Relaxed structures from a DFT study of a Si vacancy near the interface of SiO2 on Si0.75Ge0.25(001) strained to Si

They can include metastable forms and reference structures, such as a clean host or a free molecule. Learned potentials proposed many of the starting structures, and made any amorphous part.

A periodic cell (Ge20H6O69Si112, charge +1, net moment 1 μB), relaxed in r2SCAN:
207
Lattice="10.8886 0 0 0 10.8886 0 0.5327 0.1803 30.2467" pbc="T T T"
O 2.816 8.191 0.145
O 8.337 2.703 0.243
Si 4.406 4.11 0.612
Si 1.655 7.095 0.567
Si 3.94 9.314 0.605
Si 1.28 1.272 0.683
Si 7.254 1.56 0.738
Si 7.453 7.368 0.737
Si 9.14 9.097 0.718
Si 9.454 3.777 0.815
Si 2.816 5.41 1.831
Si 0.092 8.196 1.95
Si 5.585 8.197 1.926
Si 2.827 0.035 1.952
Si 5.685 2.765 2.038
Si 8.328 5.522 1.954
Si 8.296 10.842 2.079
Si 0.061 2.607 2.162
Si 4.206 6.771 3.235
Si 4.219 1.397 3.304
Si 1.51 4.068 3.303
Si 1.47 9.544 3.314
Si 7.007 4.148 3.371
Si 9.704 6.803 3.367
Si 6.855 9.546 3.389
Si 9.619 1.277 3.491
Si 2.869 8.165 4.64
Si 2.882 2.753 4.702
Ge 5.542 5.447 4.725
Si 8.297 8.187 4.708
Si 8.317 2.756 4.766
Ge 0.15 5.403 4.755
Ge 0.126 10.812 4.822
Ge 5.511 10.909 4.779
Ge 1.524 1.377 6.126
Si 4.211 4.073 6.132
Ge 1.547 6.824 6.12
Ge 6.942 6.836 6.134
Si 4.151 9.495 6.117
Ge 6.936 1.413 6.156
Si 9.673 4.047 6.167
Si 9.612 9.482 6.18
Si 2.898 5.437 7.534
Si 8.309 5.422 7.508
Si 11.009 8.149 7.519
Si 5.528 8.193 7.518
Si 2.848 10.866 7.529
Si 8.293 10.904 7.543
Si 0.137 2.698 7.553
Si 5.555 2.757 7.551
Si 4.193 1.372 8.866
Si 9.648 1.363 8.935
Si 1.559 4.027 8.855
Si 6.967 4.079 8.895
Si 4.218 6.821 8.921
Si 9.659 6.782 8.857
Si 1.483 9.5 8.878
Si 6.894 9.553 8.858
Ge 11.05 5.369 10.2
Si 8.271 8.181 10.153
Si 2.903 2.716 10.294
Si 8.317 2.766 10.316
Ge 5.606 5.436 10.31
Si 2.838 8.186 10.285
Ge 10.999 10.824 10.315
Ge 5.521 10.914 10.288
Si 9.572 9.41 11.628
Ge 1.535 1.34 11.688
Ge 6.909 1.421 11.709
Si 4.249 4.064 11.703
Si 9.712 4.107 11.689
Ge 1.484 6.756 11.657
Ge 7.034 6.857 11.689
Si 4.155 9.547 11.688
Si 11.045 2.714 13.05
Si 10.624 7.757 12.962
Si 5.566 8.222 13
Si 8.24 10.803 12.983
Si 2.908 5.423 13.069
Si 8.708 5.776 13.061
Si 5.643 2.864 13.18
Si 2.771 10.795 13.152
Si 9.613 1.278 14.251
Si 1.21 9.208 14.279
Si 1.52 4.085 14.417
Si 4.264 6.875 14.374
Si 6.926 9.48 14.427
Si 4.198 1.414 14.512
Si 7.205 4.327 14.471
Si 10.865 10.692 15.578
Si 8.413 2.683 15.699
Si 2.751 8.126 15.679
Ge 5.805 5.749 15.839
Ge 11.046 5.402 15.885
Si 8.26 8.194 15.909
Ge 5.595 10.902 15.908
Si 3.048 2.964 15.96
O 1.102 0.8 16.25
Si 10.13 3.541 17.039
Si 3.921 9.608 17.043
Si 7.31 1.186 17.148
Si 4.241 4.601 17.092
Si 9.412 9.765 17.15
Si 1.826 6.559 17.158
Si 0.858 1.894 17.431
O 2.363 2.524 17.428
Ge 6.898 7.183 17.554
O 3.067 5.609 17.659
O 8.397 10.96 17.673
H 3.02 10.542 17.77
O 6.803 2.029 18.442
H 9.687 3.86 18.411
O 5.041 4.002 18.37
O 1.121 7.223 18.464
O 10.013 8.994 18.467
Si 5.269 8.564 18.613
O 0.384 1.096 18.754
Si 6.341 3.42 19.127
O 7.576 4.479 19.156
O 9.595 6.43 19.181
Si 10.645 7.681 19.197
Si 8.021 6.035 19.401
O 5.862 9.869 19.428
O 4.665 7.554 19.758
Si 10.966 1.197 20.342
O 5.873 3.112 20.623
O 9.372 1.152 20.691
O 11.05 8.123 20.697
O 0.709 2.591 20.828
Si 5.635 10.411 20.947
O 4.658 0.8 21.038
O 7.764 6.34 20.985
O 0.741 10.76 21.01
O 3.281 2.995 21.222
Si 4.534 7.678 21.376
Si 4.729 2.358 21.476
O 7.066 10.868 21.508
O 1.59 4.968 21.609
Si 10.957 9.429 21.652
Si 8.611 0.252 21.82
Si 1.791 3.348 21.754
O 3.015 7.289 21.76
O 4.946 9.197 21.782
O 9.38 9.719 21.902
O 5.504 6.654 22.154
Si 7.003 6.117 22.407
Si 2.316 6.065 22.554
O 6.996 4.559 22.867
O 5.211 2.543 23.012
O 0.808 9.141 23.05
O 8.707 1.003 23.24
O 1.511 2.808 23.249
O 3.471 5.239 23.334
O 7.652 6.986 23.61
O 1.32 6.65 23.677
Si 6.212 3.516 23.84
H 1.964 3.207 24
Si 0.649 8.022 24.202
O 9.992 7.721 24.459
Si 8.086 1.216 24.707
O 7.207 2.576 24.696
O 5.351 4.39 24.898
Si 3.918 5.124 24.872
Si 8.557 7.217 24.93
O 7.189 10.802 25.121
O 2.757 4.194 25.53
O 4.022 6.581 25.552
O 1.316 8.543 25.562
O 9.325 1.426 25.728
O 8.694 5.808 25.737
O 7.958 8.37 25.909
O 5.438 8.832 25.927
H 2.777 10.568 26.013
Si 6.882 9.561 26.128
O 0.753 2.691 26.369
Si 4.54 7.67 26.634
Si 2.127 9.419 26.65
Si 10.151 2.233 26.848
Si 2.029 3.567 26.824
O 9.349 3.604 27.203
Si 8.955 5.182 27.206
O 3.258 8.42 27.286
O 3.1 2.618 27.574
O 5.269 4.162 27.645
O 6.922 10.194 27.629
O 5.403 6.844 27.744
O 1.624 4.791 27.792
O 1.105 9.968 27.785
O 10.167 6.029 27.909
O 5.365 1.457 27.959
O 10.346 1.196 28.09
O 7.596 5.35 28.061
Si 4.555 2.826 28.236
Si 6.012 5.453 28.311
Si 6.153 0.242 28.695
Si 0.574 5.54 28.755
Si 11.016 10.775 28.783
O 9.906 9.748 29.392
O 1.374 6.746 29.485
O 5.106 10.204 29.522
H 7.702 7.309 29.551
O 7.221 0.942 29.684
O 4.413 3.116 29.831
O 10.924 4.469 29.836
H 2.336 2.393 29.939
O 5.754 5.376 29.923
O 0.932 0.342 30.111

A periodic cell (Ge20H6O69Si112, charge +2), relaxed in r2SCAN:
207
Lattice="10.8886 0 0 0 10.8886 0 0.5327 0.1803 30.2467" pbc="T T T"
O 2.81 8.211 0.153
O 8.335 2.72 0.252
Si 4.399 4.129 0.601
Si 1.646 7.115 0.558
Si 3.935 9.335 0.599
Si 1.268 1.287 0.671
Si 7.249 1.577 0.731
Si 7.44 7.383 0.73
Si 9.128 9.113 0.707
Si 9.451 3.797 0.811
Si 2.811 5.431 1.836
Si 5.578 8.216 1.929
Si 2.818 0.057 1.951
Si 5.675 2.783 2.039
Si 8.317 5.542 1.956
Si 0.081 8.217 1.951
Si 8.293 10.858 2.083
Si 0.062 2.628 2.162
Si 4.198 6.793 3.232
Si 4.212 1.415 3.3
Si 1.504 4.09 3.303
Si 1.463 9.565 3.307
Si 6.998 4.165 3.365
Si 9.695 6.823 3.365
Si 6.851 9.565 3.388
Si 9.615 1.301 3.483
Si 2.86 8.187 4.648
Si 2.876 2.774 4.709
Ge 5.536 5.472 4.73
Si 8.291 8.206 4.716
Ge 5.505 0.042 4.782
Si 8.309 2.778 4.771
Ge 0.143 5.425 4.76
Ge 0.119 10.833 4.827
Ge 1.518 1.396 6.127
Si 4.207 4.094 6.132
Ge 1.54 6.843 6.124
Ge 6.938 6.853 6.137
Si 4.147 9.516 6.118
Ge 6.93 1.431 6.157
Si 9.668 4.067 6.169
Si 9.607 9.503 6.182
Si 8.305 5.442 7.518
Si 2.891 5.459 7.544
Si 5.522 8.213 7.524
Si 11.003 8.172 7.531
Si 2.844 10.888 7.54
Si 11.02 2.719 7.563
Si 5.549 2.78 7.56
Si 8.287 10.926 7.552
Si 4.191 1.391 8.872
Si 9.647 1.379 8.94
Si 1.561 4.041 8.862
Si 6.966 4.094 8.901
Si 4.218 6.838 8.925
Si 9.658 6.798 8.864
Si 1.484 9.52 8.885
Si 6.892 9.569 8.862
Ge 11.049 5.388 10.211
Si 8.267 8.199 10.162
Si 2.901 2.735 10.309
Si 8.312 2.781 10.329
Ge 5.601 5.453 10.321
Si 2.84 8.207 10.297
Ge 10.999 10.848 10.33
Ge 5.519 10.931 10.299
Si 9.575 9.424 11.631
Ge 1.539 1.356 11.704
Ge 6.91 1.43 11.72
Si 4.251 4.077 11.715
Si 9.714 4.117 11.695
Ge 1.492 6.772 11.661
Ge 7.034 6.87 11.696
Si 4.16 9.562 11.7
Si 10.626 7.769 12.966
Si 5.571 8.237 13.016
Si 8.242 10.812 12.996
Si 11.044 2.733 13.068
Si 2.906 5.439 13.082
Si 8.709 5.791 13.064
Si 5.644 2.877 13.193
Si 2.77 10.807 13.168
Si 9.62 1.285 14.259
Si 1.216 9.213 14.29
Si 1.502 4.125 14.438
Si 4.268 6.886 14.385
Si 6.949 9.473 14.447
Si 4.202 1.422 14.523
Si 7.212 4.334 14.48
Si 10.87 10.702 15.592
Si 8.419 2.692 15.711
Si 2.757 8.137 15.694
Ge 5.817 5.768 15.85
Ge 11.016 5.448 15.909
Si 8.295 8.167 15.924
Ge 5.605 10.907 15.92
Si 3.048 2.978 15.972
O 1.102 0.819 16.256
Si 10.133 3.559 17.053
Si 4.246 4.617 17.109
Si 3.927 9.62 17.053
Si 7.315 1.194 17.163
Si 1.824 6.579 17.181
Si 9.42 9.766 17.171
Si 0.861 1.908 17.445
O 2.368 2.538 17.436
Ge 6.913 7.195 17.577
O 3.06 5.615 17.663
O 8.398 10.959 17.674
H 3.024 10.557 17.774
H 9.678 3.87 18.422
O 5.051 4.013 18.376
O 6.811 2.042 18.451
O 1.131 7.241 18.49
O 10.02 9.004 18.488
Si 5.271 8.579 18.628
O 0.38 1.103 18.757
Si 6.348 3.43 19.143
O 7.581 4.491 19.165
O 9.604 6.44 19.195
Si 10.651 7.692 19.227
Si 8.032 6.042 19.425
O 5.86 9.887 19.432
O 4.666 7.564 19.761
Si 10.968 1.209 20.351
O 5.875 3.123 20.634
O 9.374 1.165 20.695
O 11.049 8.138 20.723
O 0.715 2.607 20.819
O 4.658 0.814 21.046
O 7.77 6.351 21.001
Si 5.636 10.426 20.958
O 0.745 10.774 21.018
O 3.283 3.012 21.228
Si 4.531 7.689 21.384
Si 4.728 2.371 21.489
O 7.07 10.879 21.509
O 1.587 4.985 21.608
Si 10.961 9.449 21.675
Si 8.611 0.272 21.83
Si 1.79 3.364 21.755
O 3.011 7.304 21.759
O 4.947 9.208 21.785
O 9.384 9.742 21.923
O 5.502 6.662 22.154
Si 6.999 6.129 22.421
Si 2.311 6.08 22.556
O 6.994 4.572 22.88
O 5.211 2.556 23.023
O 0.813 9.163 23.072
O 8.698 1.035 23.243
O 1.502 2.822 23.247
O 3.469 5.256 23.335
O 7.641 7.005 23.621
O 1.317 6.665 23.68
Si 6.208 3.531 23.853
H 1.955 3.216 23.999
Si 0.646 8.033 24.212
O 9.988 7.732 24.46
Si 8.079 1.235 24.713
O 7.2 2.594 24.717
O 5.343 4.409 24.906
Si 3.912 5.143 24.873
Si 8.553 7.233 24.935
O 7.187 10.816 25.121
O 2.749 4.215 25.53
O 4.016 6.6 25.555
O 1.305 8.542 25.583
O 9.319 1.438 25.736
O 8.686 5.821 25.741
O 7.959 8.385 25.919
O 5.436 8.849 25.926
H 2.762 10.58 26.007
Si 6.881 9.576 26.125
O 0.747 2.706 26.369
Si 4.537 7.689 26.633
Si 2.123 9.431 26.654
Si 10.146 2.249 26.849
Si 2.023 3.583 26.82
O 9.347 3.62 27.213
Si 8.949 5.196 27.206
O 3.261 8.441 27.294
O 3.094 2.634 27.572
O 5.264 4.181 27.649
O 6.919 10.209 27.63
O 5.401 6.864 27.746
O 1.62 4.803 27.797
O 1.109 9.983 27.8
O 10.16 6.047 27.912
O 5.362 1.478 27.964
O 10.345 1.216 28.098
O 7.594 5.364 28.072
Si 4.547 2.844 28.231
Si 6.009 5.473 28.307
Si 6.15 0.259 28.688
Si 0.569 5.559 28.748
Si 11.01 10.79 28.781
O 9.894 9.762 29.387
O 1.369 6.766 29.482
H 7.686 7.324 29.546
O 5.103 10.226 29.524
O 7.218 0.955 29.686
O 4.398 3.135 29.831
O 10.923 4.496 29.844
H 2.32 2.397 29.916
O 5.748 5.397 29.924
O 0.908 0.35 30.129

A periodic cell (Ge20H6O69Si112, charge +4), relaxed in r2SCAN:
207
Lattice="10.8886 0 0 0 10.8886 0 0.5327 0.1803 30.2467" pbc="T T T"
O 2.815 8.185 0.155
O 8.349 2.69 0.254
Si 1.653 7.087 0.534
Si 1.276 1.244 0.642
Si 4.409 4.098 0.574
Si 3.944 9.309 0.579
Si 7.26 1.548 0.707
Si 7.446 7.34 0.7
Si 9.128 9.076 0.675
Si 9.472 3.768 0.791
Si 2.825 5.401 1.832
Si 2.828 0.027 1.945
Si 8.327 5.51 1.949
Si 0.083 8.19 1.947
Si 5.592 8.18 1.912
Si 5.681 2.75 2.033
Si 0.09 2.596 2.146
Si 8.306 10.822 2.076
Si 4.21 6.764 3.212
Si 4.222 1.381 3.289
Si 1.521 4.058 3.29
Si 7.008 4.13 3.348
Si 1.476 9.532 3.29
Si 9.704 6.79 3.357
Si 6.861 9.528 3.372
Si 9.631 1.274 3.455
Si 2.877 8.153 4.645
Si 2.889 2.739 4.704
Ge 0.158 5.389 4.749
Ge 5.548 5.442 4.722
Si 8.298 8.174 4.711
Si 8.323 2.742 4.765
Ge 0.13 10.799 4.816
Ge 5.519 10.895 4.772
Ge 1.527 1.362 6.117
Ge 6.945 1.391 6.143
Si 4.22 4.062 6.121
Ge 1.555 6.805 6.11
Ge 6.946 6.821 6.129
Si 4.163 9.484 6.11
Si 9.684 4.033 6.157
Si 9.617 9.471 6.169
Si 5.57 2.742 7.542
Si 2.906 5.42 7.536
Si 8.322 5.412 7.502
Si 11.018 8.131 7.508
Si 5.533 8.178 7.524
Si 2.856 10.851 7.527
Si 8.3 10.888 7.547
Si 0.144 2.682 7.554
Si 9.654 1.347 8.936
Si 4.199 1.365 8.851
Si 1.56 4.019 8.855
Si 6.983 4.069 8.878
Si 4.22 6.809 8.923
Si 9.666 6.773 8.851
Si 1.484 9.478 8.863
Si 6.904 9.536 8.861
Ge 11.05 5.362 10.203
Si 8.287 8.163 10.161
Si 2.911 2.707 10.28
Si 8.321 2.757 10.309
Ge 5.623 5.414 10.296
Si 2.831 8.174 10.283
Ge 11.012 10.796 10.306
Ge 5.524 10.902 10.274
Si 9.576 9.395 11.64
Ge 1.55 1.317 11.66
Ge 6.906 1.421 11.687
Si 4.266 4.05 11.685
Si 9.72 4.092 11.693
Ge 1.482 6.737 11.67
Ge 7.038 6.845 11.685
Si 4.146 9.543 11.665
Si 11.047 2.66 13.017
Si 2.95 5.419 13.044
Si 10.703 7.815 13.003
Si 5.533 8.196 12.963
Si 8.253 10.829 12.952
Si 8.634 5.678 13.078
Si 2.794 10.806 13.143
Si 5.633 2.837 13.175
Si 9.607 1.277 14.259
Si 1.613 3.983 14.323
Si 1.252 9.265 14.289
Si 6.835 9.564 14.321
Si 4.265 6.874 14.378
Si 4.203 1.401 14.519
Si 7.158 4.296 14.473
Si 10.868 10.709 15.587
Si 8.401 2.689 15.686
Si 2.784 8.171 15.665
Ge 5.791 5.74 15.835
Ge 0.409 5.174 15.909
Si 3.084 2.945 16.012
Ge 5.613 10.924 15.958
Si 7.902 8.543 16.079
O 1.084 0.851 16.241
Si 10.091 3.532 17.062
Si 4.239 4.627 17.132
Si 3.929 9.629 17.067
Si 7.318 1.25 17.185
Si 1.859 6.642 17.154
Si 9.415 9.877 17.219
Si 0.859 1.893 17.469
O 2.361 2.529 17.459
O 3.047 5.639 17.65
Ge 6.856 7.134 17.586
O 8.452 0.211 17.755
H 3.022 10.569 17.776
O 6.741 2.1 18.426
H 9.676 3.977 18.401
O 5.021 4.09 18.435
O 1.074 7.266 18.41
O 9.967 9.004 18.47
Si 5.232 8.578 18.668
O 0.348 1.075 18.751
Si 6.318 3.469 19.175
O 7.571 4.513 19.162
O 9.59 6.454 19.187
Si 10.63 7.712 19.218
O 5.862 9.874 19.437
Si 8.035 6.046 19.463
O 4.647 7.552 19.781
Si 10.971 1.21 20.365
O 9.382 1.171 20.712
O 5.88 3.13 20.66
O 11.074 8.156 20.69
O 0.735 2.618 20.764
O 4.673 0.814 21.039
O 7.762 6.362 21.018
Si 5.645 10.423 20.975
O 0.762 10.779 21.019
O 3.289 3.005 21.226
Si 4.523 7.683 21.417
Si 4.728 2.365 21.509
O 7.086 10.867 21.502
O 1.593 4.985 21.59
Si 1.792 3.365 21.739
Si 10.981 9.45 21.677
Si 8.623 0.262 21.844
O 3.002 7.304 21.777
O 4.95 9.204 21.79
O 9.402 9.733 21.907
O 5.499 6.654 22.166
Si 6.993 6.12 22.45
Si 2.306 6.067 22.564
O 6.996 4.559 22.883
O 5.212 2.541 23.038
O 0.833 9.143 23.063
O 1.47 2.807 23.214
O 8.707 1.014 23.257
O 3.467 5.239 23.329
O 7.641 7 23.633
O 1.305 6.643 23.682
Si 6.214 3.517 23.866
H 1.917 3.177 23.983
Si 0.651 8.02 24.214
O 9.988 7.739 24.453
Si 8.077 1.212 24.725
O 7.207 2.578 24.722
O 5.349 4.403 24.908
Si 3.908 5.122 24.87
Si 8.564 7.223 24.943
O 7.179 10.793 25.115
O 2.75 4.177 25.512
O 4 6.577 25.558
O 1.317 8.53 25.578
O 8.707 5.804 25.733
O 9.31 1.405 25.756
O 7.965 8.365 25.931
O 5.438 8.819 25.912
H 2.772 10.572 26.004
Si 6.879 9.55 26.117
O 0.746 2.674 26.355
Si 4.534 7.668 26.626
Si 2.135 9.419 26.647
Si 10.149 2.227 26.85
Si 2.021 3.553 26.802
O 9.358 3.602 27.217
Si 8.954 5.176 27.198
O 3.268 8.431 27.296
O 3.088 2.607 27.567
O 5.258 4.16 27.642
O 6.918 10.181 27.624
O 5.398 6.844 27.745
O 1.619 4.779 27.774
O 1.121 9.967 27.799
O 10.155 6.031 27.919
O 5.366 1.458 27.953
O 10.356 1.205 28.111
O 7.593 5.341 28.056
Si 4.543 2.82 28.214
Si 6.01 5.451 28.288
Si 6.151 0.238 28.668
Si 0.574 5.534 28.727
Si 11.012 10.766 28.769
O 9.891 9.731 29.365
O 1.38 6.739 29.467
H 7.691 7.275 29.52
O 5.105 10.21 29.517
O 7.222 0.928 29.674
O 4.395 3.105 29.822
O 10.943 4.474 29.837
H 2.325 2.336 29.87
O 5.758 5.37 29.914
O 0.893 0.301 30.144

A periodic cell (Ge20H6O69Si112, charge +1, net moment 1 μB), relaxed in r2SCAN:
207
Lattice="10.8886 0 0 0 10.8886 0 0.5327 0.1803 30.2467" pbc="T T T"
O 2.805 8.19 0.143
O 8.322 2.7 0.238
Si 4.395 4.112 0.62
Si 1.645 7.094 0.574
Si 3.928 9.312 0.606
Si 1.272 1.273 0.692
Si 7.242 1.559 0.744
Si 7.446 7.369 0.743
Si 9.134 9.098 0.729
Si 9.437 3.773 0.816
Si 2.803 5.41 1.83
Si 5.573 8.196 1.922
Si 2.82 0.033 1.952
Si 5.677 2.767 2.039
Si 8.314 5.516 1.952
Si 0.086 8.195 1.952
Si 8.283 10.843 2.08
Si 0.042 2.604 2.161
Si 4.195 6.771 3.239
Si 4.209 1.398 3.304
Si 1.494 4.065 3.301
Si 1.464 9.547 3.323
Si 6.995 4.144 3.385
Si 9.692 6.797 3.362
Si 6.843 9.542 3.388
Si 9.607 1.273 3.499
Si 2.865 8.168 4.638
Si 2.868 2.752 4.692
Ge 0.134 5.399 4.746
Ge 5.525 5.445 4.726
Si 8.285 8.178 4.694
Si 8.309 2.749 4.768
Ge 0.116 10.813 4.822
Ge 5.499 10.903 4.769
Ge 1.517 1.381 6.131
Si 4.184 4.07 6.134
Ge 1.53 6.828 6.11
Ge 6.931 6.835 6.133
Si 4.144 9.499 6.125
Ge 6.921 1.398 6.155
Si 9.662 4.048 6.169
Si 9.604 9.467 6.167
Si 5.535 2.745 7.527
Si 2.865 5.439 7.525
Si 8.295 5.422 7.503
Si 11 8.148 7.511
Si 5.529 8.194 7.522
Si 2.836 10.866 7.531
Si 8.284 10.871 7.526
Si 11.017 2.707 7.552
Si 9.648 1.333 8.897
Si 4.178 1.379 8.864
Si 1.526 4.046 8.88
Si 6.938 4.072 8.868
Si 4.184 6.836 8.9
Si 9.642 6.789 8.852
Si 1.468 9.5 8.88
Si 6.895 9.539 8.886
Ge 11.003 5.412 10.247
Si 8.295 8.16 10.204
Si 2.897 2.741 10.29
Si 8.277 2.712 10.254
Ge 5.564 5.42 10.272
Si 2.817 8.18 10.29
Ge 10.978 10.821 10.312
Ge 5.52 10.922 10.279
Si 9.71 3.973 11.579
Ge 6.954 6.832 11.647
Ge 1.52 1.361 11.651
Ge 6.899 1.428 11.715
Si 4.244 4.078 11.717
Ge 1.473 6.772 11.703
Si 9.574 9.43 11.673
Si 4.151 9.561 11.656
Si 10.771 7.935 13.049
Si 5.554 8.223 13.011
Si 8.215 10.817 12.994
Si 11.017 2.724 13.07
Si 2.901 5.424 13.08
Si 2.844 10.891 13.14
Si 5.704 2.934 13.174
Si 9.59 1.293 14.261
Si 1.332 9.35 14.279
Si 1.542 4.053 14.426
Si 4.249 6.889 14.382
Si 6.871 9.521 14.437
Si 4.263 1.48 14.511
Si 7.302 4.451 14.506
Si 9.345 6.503 14.52
Si 10.88 10.73 15.566
Si 8.425 2.716 15.714
Si 2.774 8.172 15.689
Ge 11.031 5.37 15.835
Ge 5.795 5.777 15.847
Si 8.223 8.162 15.808
Si 3.043 2.953 15.924
Ge 5.567 10.931 15.888
O 1.085 0.835 16.277
Si 7.287 1.182 17.12
Si 10.141 3.552 17.065
Si 4.216 4.587 17.055
Si 1.795 6.579 17.1
Si 3.922 9.645 17.075
Si 9.406 9.731 17.071
O 2.383 2.54 17.423
Si 0.87 1.93 17.457
Ge 6.883 7.219 17.548
O 3.021 5.598 17.581
O 8.357 10.905 17.576
H 2.993 10.575 17.77
O 5.015 3.984 18.332
O 6.808 2.02 18.431
H 9.698 3.91 18.425
O 1.091 7.202 18.423
O 9.985 8.967 18.398
Si 5.28 8.6 18.62
O 0.385 1.125 18.771
Si 6.319 3.415 19.098
O 7.543 4.488 19.114
O 9.573 6.423 19.157
Si 10.621 7.672 19.16
Si 7.996 6.038 19.382
O 5.89 9.888 19.447
O 4.675 7.575 19.754
Si 10.951 1.211 20.357
O 5.851 3.119 20.596
O 11.032 8.138 20.648
O 9.354 1.159 20.692
O 0.687 2.602 20.856
O 4.639 0.809 21.027
O 7.751 6.329 20.968
Si 5.628 10.428 20.962
O 0.721 10.765 21.01
O 3.264 3.004 21.214
Si 4.533 7.689 21.373
Si 4.713 2.367 21.463
O 7.045 10.902 21.544
O 1.581 4.977 21.62
Si 10.933 9.425 21.629
Si 8.601 0.255 21.826
Si 1.782 3.357 21.769
O 3.015 7.289 21.751
O 4.933 9.21 21.785
O 9.352 9.71 21.868
O 5.506 6.67 22.152
Si 7.001 6.119 22.4
Si 2.319 6.071 22.56
O 6.984 4.561 22.858
O 5.204 2.549 22.994
O 0.779 9.126 23.023
O 8.736 0.983 23.254
O 1.52 2.816 23.265
O 3.474 5.243 23.336
O 7.666 6.983 23.597
O 1.328 6.66 23.684
Si 6.206 3.514 23.831
H 1.967 3.219 24.016
Si 0.645 8.029 24.199
O 9.995 7.715 24.478
Si 8.088 1.21 24.71
O 7.208 2.569 24.672
O 5.345 4.378 24.897
Si 3.917 5.121 24.877
Si 8.553 7.214 24.933
O 7.184 10.801 25.12
O 2.749 4.198 25.532
O 1.325 8.582 25.537
O 4.027 6.579 25.552
O 9.316 1.427 25.739
O 8.679 5.805 25.74
O 7.945 8.368 25.902
O 5.427 8.835 25.93
H 2.79 10.587 26.045
Si 6.872 9.562 26.13
O 0.745 2.694 26.374
Si 4.533 7.67 26.639
Si 2.125 9.431 26.655
Si 2.022 3.571 26.83
Si 10.145 2.235 26.858
O 9.34 3.606 27.207
Si 8.945 5.183 27.211
O 3.244 8.414 27.284
O 3.094 2.622 27.576
O 5.261 4.166 27.648
O 6.913 10.196 27.629
O 5.397 6.847 27.749
O 1.616 4.795 27.797
O 1.089 9.964 27.783
O 10.16 6.031 27.907
O 5.358 1.459 27.961
O 10.341 1.197 28.097
O 7.587 5.352 28.067
Si 4.549 2.828 28.241
Si 6.003 5.456 28.319
Si 6.142 0.241 28.699
Si 0.562 5.541 28.761
Si 11.009 10.773 28.789
O 9.899 9.75 29.401
O 1.36 6.746 29.492
O 5.092 10.201 29.519
H 7.698 7.314 29.555
O 7.208 0.936 29.691
O 4.408 3.117 29.835
O 10.908 4.468 29.837
O 5.742 5.379 29.929
H 2.33 2.4 29.952
O 0.936 0.341 30.109
